Computed values

Cu2Al2Te3S [C2, no. 5] was studied in r2SCAN and r2SCAN+rVV10 (remark: signs depend on the cell's orientation), where its electrooptic constant r22 equals -0.71 pm/V and its electrooptic constant r61 equals 0.30 pm/V.

Within r2SCAN and r2SCAN+rVV10, Bi2O2(TeO3) [Aem2] (remark: signs depend on the cell's orientation) is found to have an electrooptic constant r13 of 2.91 pm/V, an electrooptic constant r42 of 2.15 pm/V, an electrooptic constant r51 of 1.66 pm/V, an electrooptic constant r33 of -0.36 pm/V and an electrooptic constant r23 of 0.31 pm/V.

Within r2SCAN and r2SCAN+rVV10, Ge4SiS6 [Cc, no. 9] (remark: signs depend on the cell's orientation) is found to have an electrooptic constant r33 of 1.70 pm/V, an electrooptic constant r42 of -1.69 pm/V, an electrooptic constant r21 of 1.60 pm/V, an electrooptic constant r51 of -1.44 pm/V, an electrooptic constant r53 of -1.19 pm/V and an electrooptic constant r31 of -0.91 pm/V.

Within r2SCAN, half-Heusler ScPtSb [F-43m, no. 216] (remark: signs depend on the cell's orientation) is found to have an electrooptic constant r41 of 5.82 pm/V.

HgAsP [R3m, no. 160] was studied in r2SCAN and r2SCAN+rVV10 (remark: signs depend on the cell's orientation), where its electrooptic constant r33 equals -1.38 pm/V, its electrooptic constant r51 equals -1.31 pm/V, its electrooptic constant r22 equals 0.98 pm/V and its electrooptic constant r13 equals -0.78 pm/V.

CaLaAl3O7 [P21] was studied in r2SCAN (remark: signs depend on the cell's orientation), where its electrooptic constant r63 equals 0.59 pm/V, its electrooptic constant r52 equals 0.57 pm/V, its electrooptic constant r43 equals 0.46 pm/V, its electrooptic constant r32 equals -0.27 pm/V, its electrooptic constant r41 equals 0.25 pm/V and its electrooptic constant r12 equals 0.18 pm/V.

Within r2SCAN, vanadium pentoxide [Cc, no. 9] (remark: signs depend on the cell's orientation) is found to have an electrooptic constant r23 of -2.23 pm/V, an electrooptic constant r21 of -1.73 pm/V, an electrooptic constant r53 of -0.49 pm/V and an electrooptic constant r13 of 0.11 pm/V.

Within r2SCAN and r2SCAN+U, SrYCoO4 [I4mm] (remark: signs depend on the cell's orientation) is found to have an electrooptic constant r13 of 6.32 pm/V, an electrooptic constant r51 of 3.71 pm/V and an electrooptic constant r33 of -0.18 pm/V.

Within r2SCAN and r2SCAN+rVV10, CuAuAl2Te4 [I-4, no. 82] (remark: signs depend on the cell's orientation) is found to have an electrooptic constant r41 of 3.62 pm/V, an electrooptic constant r63 of 3.25 pm/V, an electrooptic constant r13 of 0.06 pm/V and an electrooptic constant r51 of 0.02 pm/V.

Within r2SCAN, FeSi4As4 [P1, no. 1] (remark: signs depend on the cell's orientation) is found to have an electrooptic constant r22 of 0.06 pm/V, an electrooptic constant r43 of -0.06 pm/V, an electrooptic constant r13 of 0.02 pm/V, an electrooptic constant r51 of 0.01 pm/V, an electrooptic constant r42 of 0.01 pm/V and an electrooptic constant r61 of -0.01 pm/V.

Within r2SCAN, SrAg2SiS4 [I222, no. 23] (remark: signs depend on the cell's orientation) is found to have an electrooptic constant r52 of -2.75 pm/V, an electrooptic constant r41 of -1.73 pm/V and an electrooptic constant r63 of -1.47 pm/V.

Within r2SCAN, MgHgSi2As4 [I-4, no. 82] (remark: signs depend on the cell's orientation) is found to have an electrooptic constant r63 of -4.36 pm/V, an electrooptic constant r41 of -3.99 pm/V, an electrooptic constant r51 of 0.44 pm/V and an electrooptic constant r13 of 0.32 pm/V.

LiSr4Si4N8F [P4nc, no. 104] was studied in r2SCAN (remark: signs depend on the cell's orientation), where its electrooptic constant r13 equals -0.54 pm/V, its electrooptic constant r51 equals -0.17 pm/V and its electrooptic constant r33 equals 0.00 pm/V.

Within r2SCAN and r2SCAN+rVV10, BaAu2GeSeS3 [P1] (remark: signs depend on the cell's orientation) is found to have an electrooptic constant r32 of 0.67 pm/V, an electrooptic constant r23 of -0.54 pm/V, an electrooptic constant r42 of -0.52 pm/V, an electrooptic constant r22 of -0.51 pm/V, an electrooptic constant r61 of 0.50 pm/V and an electrooptic constant r43 of 0.48 pm/V.

Sm3CuSiS7 [P63, no. 173] was studied in r2SCAN (remark: signs depend on the cell's orientation), where its electrooptic constant r33 equals -1.24 pm/V, its electrooptic constant r13 equals 0.43 pm/V, its electrooptic constant r51 equals -0.03 pm/V and its electrooptic constant r41 equals 0.01 pm/V.

Al7BN8 [Cm] was studied in r2SCAN (remark: signs depend on the cell's orientation), where its electrooptic constant r11 equals -2.31 pm/V, its electrooptic constant r62 equals 1.08 pm/V, its electrooptic constant r21 equals 0.99 pm/V, its electrooptic constant r42 equals -0.89 pm/V, its electrooptic constant r53 equals 0.84 pm/V and its electrooptic constant r31 equals 0.72 pm/V.